First-principles data

formula & symmetry & system & method & remark & highest-frequency Γ mode without LO–TO splitting [1/cm] \\
\hline
Nb2CN & P-3m1 & +2% biaxial strain in the (0001) plane & PBEsol & without LO-TO splitting & 713 \\